DFT results

formula	space group	method	result
Li2ZnBr4	Pnma	r2SCAN meta-GGA	average net Bader charge per Li atom 0.92 e; average net Bader charge per Zn atom 1.03 e; average net Bader charge per Br atom -0.72 e
tetragonal Sr₁₀Si₆F	I-42m	r2SCAN meta-GGA	average net Bader charge per Sr atom 1.30 e; average net Bader charge per Si atom -2.02 e; average net Bader charge per F atom -0.91 e
monoclinic C₈H₇N₃O	P2₁/c	r2SCAN+rVV10	average net Bader charge per C atom 0.37 e; average net Bader charge per H atom 0.18 e; average net Bader charge per O atom -1.24 e; average net Bader charge per N atom -0.99 e
tetragonal K₂NiF₅	P4/mmm	r2SCAN+U	average net Bader charge per K atom 0.91 e; average net Bader charge per Ni atom 1.71 e; average net Bader charge per F atom -0.71 e